## CuAl₂ (I4/mcm), randomly distributed substitutional Sn on Al sites, 24.8 per 100 lattice sites, or 37% of the Al sites
DFT (PBEsol) results
typical distance from Sn to the nearest Sn: 3.09 Å
typical distance from Sn to the nearest Cu: 2.66 Å
typical distance from Sn to the nearest Al: 2.91 Å
typical distance from Cu to the nearest Cu: 2.52 Å
typical distance from Cu to the nearest Al: 2.55 Å
typical distance from Al to the nearest Al: 2.80 Å